Simulation summary

At the r2SCAN meta-GGA level, Sr$_{2}$Zr$_{2}$V$_{2}$O$_{11}$ (space group #155) shows a formation enthalpy of -3.2 eV/atom.

At the r2SCAN meta-GGA level, HfMo7 (space group Im-3m) shows a formation enthalpy of 0.0 eV/atom.

At the r2SCANh level, Hg$_{4}$Ti$_{6}$Ta$_{4}$O$_{25}$ (space group #2) shows a formation enthalpy of -2.7 eV/atom.

At the r2SCAN+rVV10 level, Cs$_{3}$BiO (space group #8) shows a formation enthalpy of -1.0 eV/atom.

At the HSE06 hybrid DFT level, Ca$_{2}$Al$_{2}$Sn$_{2}$O$_{9}$ (space group #60) shows a formation enthalpy of -2.6 eV/atom.

According to r2SCAN meta-GGA, aluminum orthotantalate (AlTaO$_{4}$) (space group #65) has a formation enthalpy of -3.2 eV/atom.

At the r2SCAN meta-GGA level, Ta$_{4}$V$_{2}$Ni$_{16}$Ge$_{7}$ (space group #139) shows a formation enthalpy of -0.3 eV/atom.

According to r2SCAN+D4, Hf$_{2}$Te$_{7}$ (space group #11) has a formation enthalpy of -0.6 eV/atom.

At the r2SCAN meta-GGA level, Mg$_{4}$Se$_{3}$S (space group #221) shows a formation enthalpy of -1.5 eV/atom.

At the r2SCAN meta-GGA level, HfCu$_{2}$ (space group #139) shows a formation enthalpy of -0.1 eV/atom.

According to r2SCAN+U, Mg$_{2}$Ni$_{2}$Ta$_{2}$O$_{9}$ (space group #60) has a formation enthalpy of -2.7 eV/atom.

According to r2SCAN meta-GGA, sodium tetratungstate (Na$_{2}$W$_{4}$O$_{13}$) (space group #2) has a formation enthalpy of -2.3 eV/atom. Experiment gives it a formation enthalpy of -4157.6 kJ/mol (298 K).

According to r2SCAN meta-GGA, Y2Fe3Si5 (space group P4/mnc) has a formation enthalpy of -0.6 eV/atom.

At the r2SCAN+rVV10 level, NaAcTeSe (space group R3m) shows a formation enthalpy of -1.8 eV/atom.

At the HSE06+D3 level, Cd$_{7}$Zn$_{2}$(OH)Se$_{2}$S$_{6}$Cl (space group #36) shows a formation enthalpy of -0.8 eV/atom.

At the r2SCAN meta-GGA level, Ni$_{8}$PdPt$_{3}$Ir$_{4}$O$_{32}$ (space group #25) shows a formation enthalpy of -0.8 eV/atom.